Formula; Space group; Method; Mean bond length between the Pd site and its 13 nearest neighbours [angstrom]
Pd8GeSi3; Pm, no. 6; PBEsol; 2.820